Computed values

A C atom (in C8H24N4Ta; bonded to 3 H and N; one of 8 alike) of reacted Ta(NMe2)5 (split into C8H24N4Ta (on Rh) and C2H6N (on Rh)) on pristine Rh(111) (adsorbate coverage of 1.01 per nm²) was studied in PBEsol ΔSCF on r2SCAN+rVV10 geometries (remark: not checked against measurements; other products may be lower; the hole is probably overscreened in this small cell; a charge-transfer final state, so the main line may lie higher), where its core-level C 1s binding-energy shift (relative to C bonded to 3 H and N in gaseous Ta(NMe2)5, after adding the adsorbate-free surface's work function) equals 0.66 eV.